First-principles data

* Ba3InP3 (Pnma), (001) surface, ending in half a plane of Ba over Ba, P, P, P, Ba, In, In, Ba, P, P, P, Ba, 2 Ba and Ba, from the bulk band edges: hybrid DFT (HSE06) electron affinity 1.31 eV
* melilite-type ZnBa2Ge2OS6(110), outermost layer half a layer of Zn, subsurface 2 S, from the bulk band edges: hybrid DFT (HSE06) electron affinity 3.07 eV
* NaAlO2 (Pna21), (110) surface, ending in NaO over Na, from the bulk band edges: DFT (r2SCAN) electron affinity 1.22 eV
* strontium platinum oxide Sr3Pt2O6 (#15), (001) surface, outermost layer O, subsurface SrPt, from the bulk band edges: hybrid DFT (HSE06) electron affinity 1.44 eV